DFT results

| crystal | symmetry | case | method | result |
|---|---|---|---|---|
| In1 O2 Ta1 | P-1 | - | r²SCAN | density 8.57 g/cm³; energy above competing phases 106 meV/atom; cohesive energy 6.07 eV/atom; states at Fermi level 0.17 per eV per atom |
| Cu1 Sb3 | C2/m | spin polarisation off | r2SCAN+rVV10 | density 6.96 g/cm³; cohesive energy 3.10 eV/atom; states at Fermi level 0.263 per eV per atom |
| ordered CuTe0.5S0.5 | P-4m2 | - | r2SCAN+rVV10 | density 5.85 g/cm³; cohesive energy 3.64 eV/atom; states at Fermi level 0.55 per eV per atom |
| Sc2SnO5 | P21/c | - | r2SCAN+rVV10 | density 5.16 g/cm³; energy above competing phases 59 meV/atom; cohesive energy 6.39 eV/atom |
| Au3 La1 Zn5 | P4/nmm | - | r²SCAN | density 10.77 g/cm³; energy above competing phases 62 meV/atom; cohesive energy 2.80 eV/atom; states at Fermi level 0.43 per eV per atom |
| ordered Mg0.25Hg0.75O | P-1 | - | r2SCAN+rVV10 | density 10.16 g/cm³; energy above competing phases 51 meV/atom; cohesive energy 2.97 eV/atom |
| Mg2Pt2H | Cmce | - | GGA-PBEsol | density 11.22 g/cm³; energy above competing phases 37 meV/atom; states at Fermi level 0.26 per eV per atom |
| F6 Sb1 Sc1 | Ama2 | - | r2SCAN+rVV10 | density 4.28 g/cm³; energy above competing phases 52 meV/atom; cohesive energy 4.88 eV/atom |
| Cu1 F2 Hf1 | P-4 | - | r²SCAN | density 9.02 g/cm³; energy above competing phases 117 meV/atom; cohesive energy 5.50 eV/atom; states at Fermi level 0.21 per eV per atom |
| O6 Si1 V2 | P21/m | - | r2SCAN+U | density 3.83 g/cm³; energy above competing phases 95 meV/atom |
| O2 Sc2 Sr1 | P1 | spin polarisation off | r²SCAN | density 3.26 g/cm³; cohesive energy 5.58 eV/atom; states at Fermi level 0.504 per eV per atom |
| Nb2 O4 Ti1 | P-1 | - | r²SCAN | density 5.83 g/cm³; energy above competing phases 31 meV/atom; cohesive energy 6.82 eV/atom; states at Fermi level 0.09 per eV per atom |
| Ga2 O3 Zr1 | P21/c | - | r²SCAN | density 5.66 g/cm³; energy above competing phases 53 meV/atom; cohesive energy 5.72 eV/atom; states at Fermi level 0.06 per eV per atom |
| Mn1 N4 Ni1 Ti2 | P4/mmm | - | r²SCAN | density 5.94 g/cm³; energy above competing phases 83 meV/atom; cohesive energy 5.61 eV/atom; states at Fermi level 0.30 per eV per atom |
| Al8 W3 | C2/m | - | r²SCAN | density 7.77 g/cm³; energy above competing phases -6 meV/atom; cohesive energy 4.99 eV/atom; states at Fermi level 0.06 per eV per atom |
| Al2 Mg1 Ni1 O6 | R-3 | - | r²SCAN | density 4.38 g/cm³; energy above competing phases 93 meV/atom; cohesive energy 5.51 eV/atom |